First-principles data

Task: estimate the LAK on r2SCAN geometries result for an O atom (bonded to 1 In and 2 Ga at 1.81 to 2.15 Å) in InGaZnO4 quenched into the amorphous state at 3 K ps⁻¹ (defect-free, quenched sample 5) (remark: such values missed their lab check; a learned potential made the glass).
Answer: oxygen-17 quadrupolar coupling C_Q 4.82 MHz

Task: estimate the rev-vdW-DF2//r2SCAN+rVV10 result for MoCl5 adsorbed on dried amorphous SiO2, with strained, exposed Si and 1.4 free OH per nm² (1.45 nm² cell) (remark: not checked against measurements; one patch of a glass that a learned potential made; the slab has a lower form).
Answer: ΔE_ads for the molecularly adsorbed state (negative = stable) -0.77 eV

Task: estimate the r2SCAN meta-GGA result for the Σ3 (110) twist grain boundary in diamond-cubic Si.
Answer: distance from the centre of the largest interstitial void to the nearest atomic nucleus 2.67 angstrom

Q: What does r2SCAN ΔSCF on r2SCAN+rVV10 geometries give for a surface Hf atom (bonded to 6 O, and to F of the adsorbate; 1.3 Å below the adsorbate-free surface's top heavy atom; one of 2 alike) beside intact adsorbed WF6 on clean monoclinic HfO2(-111) surface (coverage 0.76 per nm²) (remark: its lab check passed, but had no case like this; at best metastable, as a reacted form is lower; less sure for a transition metal in a compound)?
A: The ΔEB(Hf 4f7/2) relative to the substrate line is 0.16 eV, the initial-state contribution to the Hf 4f7/2 core-level shift relative to the substrate peak is 0.03 eV and the final-state contribution to the Hf 4f7/2 core-level shift relative to the substrate peak is 0.13 eV.